amorphous In-Zn oxide (In:Zn = 5:1), In atom (bonded to 6 O; 3.55 Å from the defect) at interstitial H (charge -1; as H on metal; nearest metals In at 1.9 Å, In at 1.9 Å, In at 3.1 Å, In at 3.3 Å and Zn at 3.4 Å) / HSE06 on r²SCAN geometries (remark: such values missed their lab check, which had only other elements; a learned potential made the glass; usually not the lowest form at this charge) / quadrupole coupling C_Q of ¹¹⁵In -282 MHz
reactant complex of the gas-phase abstraction Al(CH3CH(CH3)O)(CH3)2 + Br → Al(CH3C(CH3)O)(CH3)2 + HBr, spin doublet / ωB97X-D3(BJ) / C-H distance (bond that the reaction breaks) 1.11 Å / C-H Mayer bond order (bond that the reaction breaks) 0.92 / Br-H distance (bond that the reaction forms) 3.22 Å / Br-H Mayer bond order (bond that the reaction forms) 0.00
Al₃Ru₂ (space group No. 139), freestanding 1.43 nm (001) film, 10 atomic layers, Al termination top and bottom, bulk-truncated d_12(Al–Ru) = 1.26 Å / r2SCAN meta-GGA (remark: this method missed its lab check on elements' work functions) / work function 3.30 eV
As₂Se₃ (amorphous), one CO2 molecule, at one cell's bottleneck, in a ring of 9 As and 8 Se atoms, centred 2.72 Å from the nearest atom of the undisturbed glass, closest contact O to As 2.80 Å / PBE0-D3(BJ) on r²SCAN+rVV10 geometries (remark: not checked against measurements; a learned potential made the glass; a lower path may be missing) / barrier to permeation (highest point of the easiest path through the glass, relative to the free gas) 0.79 eV / barrier to diffusion (highest point of the easiest path through the glass, relative to the lowest site) 1.22 eV
non-crystalline In-Ga oxide of metal composition In:Ga = 1:5, Ga atom (bonded to 5 O; 3.41 Å from the defect) at interstitial H (charge -1; as a hydroxyl; nearest metals Ga at 2.4 Å, Ga at 2.7 Å, In at 2.7 Å, Ga at 2.8 Å and In at 3.2 Å) / LAK on r²SCAN geometries (remark: such values missed their lab check; a learned potential made the glass; it may ionize in a larger cell; metals trap two of the electrons, and in HSE06 such forms are almost never as stable as charge +1) / quadrupole coupling C_Q of ⁷¹Ga 22.9 MHz
six-coordinate site of α-AlF₃(011̄2), reaction Al(N2H4)* + N2H4(g) → Al(N2H4)2* at a top Al atom (originally bonded to 6 F), periodic surface cell, 1.92 nm² in area / rev-vdW-DF2//r²SCAN+rVV10 (remark: not checked against measurements; a state may be metastable) / reaction energy of the ligand's uptake -0.03 eV
single scandium atom on free-standing graphene with a divacancy whose 4 rim atoms alternate N, O, N, ... / r²SCAN+rVV10 (remark: this method missed its lab check) / binding energy (at its deepest site, against the free atom, positive if bound) 5.42 eV / energy relative to the free atom (at the transition state for passing through) -4.71 eV / energy relative to bulk Sc (at its deepest site) -1.22 eV / energy relative to bulk Sc (at the transition state for passing through) -0.52 eV / energy relative to an adatom on the pristine sheet (at its deepest site) -3.86 eV / energy relative to an adatom on the pristine sheet (at the transition state for passing through) -3.16 eV
gaseous V(NtBu)I3⁻, doublet, anion of: (tert-butylimido)triiodovanadium / ωB97X-D3(BJ) / Hirshfeld charge on the V atom 0.18 e / Hirshfeld charge on the tert-butylimido ligand -0.23 e / Hirshfeld charge on each I atom -0.32 e / Hirshfeld spin population on the V atom 1.09 / Hirshfeld spin population on the tert-butylimido ligand -0.19 / Hirshfeld spin population on each I atom 0.03
amorphous SiO₂ surface with 4.1 OH groups per nm², band of the antisymmetric Si-O stretch of O bonded to two Si (one mode per cell) at the reacting site before the step O-H* + O-Si(nPr)Cl2* → (O)2Si(nPr)Cl* + HCl (earlier: Si(nPr)Cl3 binds at O-H and loses Cl as HCl), computational cell 1.5 nm² in area / DFT (PBEsol) (remark: one small patch, and a learned potential made the glass) / mean length of the stretching bonds 1.642 Å
c-boron nitride, N-on-B antisite, N↑ − N↓ equivalent to 1 μB at q = -1 and 0 μB at q = -2, higher-lying local minimum at q = -2 / HSE06 + one-dimensional multiphonon theory (remark: depends on where the coupling is taken; such values missed their lab check badly, and real capture can be far faster) / direct multiphonon capture cross-section at 300 K (electron capture at charge -1) 1.2e-19 cm² / direct multiphonon capture cross-section at 150 K (electron capture at charge -1) 1.8e-20 cm² / direct multiphonon capture cross-section at 450 K (electron capture at charge -1) 3e-19 cm² / direct multiphonon capture coefficient at 300 K (electron capture at charge -1) 2.2e-12 cm³/s / activation energy of the capture cross-section near 300 K (electron capture at charge -1) 0.06 eV
a-Ga₂O₃, O atom (bonded to 3 Ga; 3.05 Å from the defect) at an O vacancy with one H 2.6 Å away (charge -1; as H on metal; the missing O was bonded to 4 Ga; the metals nearest to the vacant site are Ga at 1.5 Å, Ga at 1.8 Å, Ga at 2.3 Å, Ga at 2.3 Å and Ga at 3.3 Å) / r2SCAN meta-GGA (remark: not checked against measurements; a learned potential made the glass; metals trap two of the electrons; without the cell's charged background, about 0.2 eV higher per unit of positive charge; with the core hole its sign may differ) / initial-state O 1s binding-energy shift (relative to its element's mean in the defect-free film) -0.13 eV / initial-state O 1s binding-energy shift (relative to the same atom without the defect) -0.19 eV
Σ3 (110) twist grain boundary in bcc Mo, uniaxial strain along the GB normal at 0 K with no lateral strain, 39-site bicrystal supercell, shortest dimension 2.7 Å, 15 Å between GBs, E_cut = 450 eV, zero strain at the clean bicrystal length, positive in tension / RPBE (remark: not fully relaxed) / normal stress (at 19.5% strain) 23.5 GPa / normal stress (at 21% strain) 25.4 GPa
amorphous In2O3, In atom (bonded to 6 O at 2.13 to 2.32 Å), defect-free, quenched sample 6 / r2SCAN meta-GGA (remark: such values missed their lab check, which had only other elements; a learned potential made the glass) / quadrupole coupling C_Q of ¹¹⁵In 98 MHz / field-gradient asymmetry η 0.67
monoclinic HfO2 (space group P21/c), Mg on Hf's site next to Ti on Hf's site, charge -1, spin 1/2, about C1 symmetry, nucleus: O with 3 Hf at 2.03 to 2.16 Å, 2.9 Å from the atom with the most spin / HSE06 hybrid DFT (remark: this charge is never the stable one) / principal ¹⁷O hyperfine value (smallest in size) 0.28 MHz / principal ¹⁷O hyperfine value (middle in size) 0.60 MHz / principal ¹⁷O hyperfine value (largest in size) -13.3 MHz / core-polarization part of the isotropic ¹⁷O hyperfine coupling 3.74 MHz
a-InGaZnO (In:Ga:Zn = 4:1:1), O atom (bonded to 2 In, 1 Ga and 1 Zn; 3.01 Å from the defect) at an O vacancy (charge +2; the missing O was bonded to 4 In; nearest metals In at 2.2 Å, In at 2.4 Å, In at 2.5 Å, In at 2.7 Å and In at 3.6 Å) / r2SCAN meta-GGA (remark: not checked against measurements; a learned potential made the glass; without the cell's charged background, about 0.2 eV higher per unit of positive charge; with the core hole its sign may differ) / initial-state O 1s binding-energy shift (relative to its element's mean in the defect-free film) 0.18 eV / initial-state O 1s binding-energy shift (relative to the same atom without the defect) 0.22 eV
aqueous cleavage of the Si-Si bond of Si(OH)-Si at a corner of a ten-atom cage cut from silicon and capped with H, as on a (111) face (a cluster model of silicon) by HF with H3O⁺, 3 extra explicit H2O, [preassociated etchant] = 1 M, associative mechanism / ωB97M-V/SMD//B3LYP-D4 (remark: this method missed its lab check; a lower path may exist) / gas-phase electronic part of the Gibbs energy barrier at 25 °C 141.3 kJ/mol / continuum solvation part of the Gibbs energy barrier at 25 °C -82.9 kJ/mol / zero-point part of the Gibbs energy barrier at 25 °C -1.9 kJ/mol / thermal enthalpy part of the Gibbs energy barrier at 25 °C 1.4 kJ/mol / entropic (-TΔS) part of the Gibbs energy barrier at 25 °C 52.0 kJ/mol
protonolysis reaction TiBr₄(g) + CH₃CH₂OH(g) → Ti(CH₃CH₂O)Br₃(g) + HBr(g) / PW6B95-D3(BJ)//ωB97X-D3(BJ) (remark: the same calculation in ωB97M-V missed its lab check on activation energies) / activation enthalpy at 298 K (from separated reactants, singlet path) 16.8 kJ/mol
IrO2 (space group P42/mnm), Os migration by the vacancy mechanism, on Ir's site, paired with a vacancy of Ir / PBEsol on r²SCAN geometries (remark: the same calculation in r2SCAN missed its lab check) / activation energy of diffusion at a fixed vacancy concentration 4.65 eV
amorphous Ga-Zn oxide (Ga:Zn = 5:1), Ga atom (bonded to 5 O; 3.28 Å from the defect) at an O vacancy with one H 2.9 Å away (charge -1; as H on metal; the missing O was bonded to 3 Ga; the metals nearest to the vacant site are Ga at 1.5 Å, Ga at 1.6 Å, Ga at 2.1 Å, Ga at 3.1 Å and Ga at 3.5 Å) / HSE06 on r²SCAN geometries (remark: such values missed their lab check; a learned potential made the glass; metals trap two of the electrons) / quadrupole coupling C_Q of ⁷¹Ga 22.1 MHz
the aqueous cleavage of the Si-Si bond of Si(OSiH3)(SiH3)(OH)-SiH3 (a cluster model of silicon with oxygen) by F⁻, 3 further explicit waters, etchant at 1 mol/L, associative path / DLPNO-CCSD(T)/CBS//B3LYP-D4 plus ωB97M-V/SMD solvation (remark: this method missed its lab check) / Gibbs energy barrier at 25 °C (largest rise from the reactants or any minimum reached first) 48.6 kJ/mol / log10 of the Eyring rate per bond in s⁻¹ (25 °C, 1 mol/L of etchant) 4.3
hydroxylated α-Al₂O₃(0001) (15.3 bridging OH/nm²), band of the O-H stretch of hydrogen-bonded OH bonded to two Al (2 modes per cell) at the reacting site before the step O-H* + RuCp2 → O-Ru(C5H5)* + CpH, computational cell 1.4 nm² in area / DFT (PBEsol) (remark: not checked against measurements) / infrared intensity (per cell, field normal to the surface) 0.4 km/mol
wurtzite GaN (space group P63mc), interstitial Ti, charge +4, atom: Ti with 6 N at 1.82 to 2.68 Å and 6 Ga at 2.52 to 2.72 Å, part of the defect / HSE06 ΔSCF on r²SCAN geometries (remark: such values missed their lab check, which had only other elements) / core-level Ti 2p binding-energy shift (relative to Ti on Ga's site at charge +1) 1.53 eV
aqueous Ga-N scission with OH⁻ as the etching species (GaF₂(H₂O)-NHGa(OH)₂(H₂O) cluster for GaN), 3 additional explicit water molecules, 1 M etchant, hydrolysis / ωB97M-V/C-PCM//B3LYP-D4 (remark: this method missed its lab check; includes the metal's uptake of water; the metal may hold too few waters; forms with a further bridge, which can be much lower, were left out) / Gibbs energy of the reactant complex relative to the separated reactants (25 °C) -74.7 kJ/mol / Gibbs energy of the transition state relative to the separated reactants (Ga-N breaks, 25 °C) -30.2 kJ/mol / Gibbs energy of the product complex relative to the separated reactants (25 °C) -82.6 kJ/mol
amorphous InGaZnO4, Zn atom (neighbours O at 1.93, 2.01 and 2.06 Å; H at 1.89 Å; nearest metal In at 2.79 Å; 1.77 Å from the defect) at an O vacancy holding one H (charge 0; as H on metal; the missing O was bonded to 3 In and 1 Zn; nearest metals Zn at 1.8 Å, In at 1.9 Å, In at 2.3 Å, In at 2.3 Å and Ga at 3.5 Å) / HSE06 on r²SCAN geometries (remark: not checked against measurements; a learned potential made the glass; it may ionize in a larger cell; the isotropic part lacks core polarization; this form is never the stable one in HSE06) / isotropic ⁶⁷Zn hyperfine coupling 106 MHz / principal ⁶⁷Zn hyperfine value (smallest in size) 99.0 MHz / principal ⁶⁷Zn hyperfine value (middle in size) 102 MHz / principal ⁶⁷Zn hyperfine value (largest in size) 118 MHz